H–Lu pair (neutral atoms, isolated), head-on impact, CM-frame energies, lowest electronic state obtained
functional: scalar-relativistic Hartree-Fock
remark: not checked against measurements
closest-approach distance at 1000 eV: 0.2204 Å
closest-approach distance at 3000 eV: 0.1266 Å

an isolated pair of neutral Na and W atoms, lowest electronic state found, head-on collision, by centre-of-mass energy
functional: scalar-relativistic CCSD(T)
remark: not checked against measurements; lacks spin-orbit coupling, which matters here
closest-approach distance at 30 eV: 1.281 Å
closest-approach distance at 100 eV: 0.986 Å